rhombohedral HfHgI$_{6}$ (space group R$\bar{3}$) by r²SCAN -> m$_{h}$* (harmonic average over directions) 0.758 mₑ, elastic modulus C$_{11}$ 26.67 GPa, elastic modulus C$_{12}$ 13.64 GPa, elastic modulus C$_{13}$ 12.65 GPa, elastic modulus C$_{33}$ 40.69 GPa
hexagonal Ca$_{2}$NI (space group P6$_{3}$/mmc), +1% biaxial strain parallel to (10$\bar{1}$0) by r2SCAN+D3(BJ)-ATM -> lowest zone-center optical phonon frequency (negative if imaginary) 51.82 cm-1, mean clamped-ion dielectric constant 5.161, static refractive index n(0) averaged over directions 2.272
MgCaO2 (space group R3m), at 4 GPa by r²SCAN -> calculated minimum direct band gap 4.101 eV
trigonal CdScTlF$_{6}$ (space group P312) by mBEEF (remark: doubtful) -> m$_{h}$* (harmonic average over directions) 1.852 mₑ
rhombohedral AuRb$_{3}$C$_{4}$N$_{4}$ (space group R3c) by PBEsol -> maximum phonon frequency at Γ (simulation cell) 2098 cm-1
rhombohedral SnZnSc$_{2}$O$_{6}$ (space group R3), uniaxial [0001] strain of +2%, laterally clamped by PBEsol -> total energy per atom referenced to zero strain 3.217 meV per atom, σ$_{uniaxial}$ (tensile > 0) 4.413 GPa
orthorhombic Ni$_{4}$Li$_{2}$AsP$_{3}$ (space group Amm2) by PET-OMat-S (machine-learned potential) -> formation enthalpy -0.5 eV/atom
cubic Sc$_{6}$BCSn$_{2}$ (space group Fm$\bar{3}$m) by r²SCAN -> formation enthalpy -0.8 eV/atom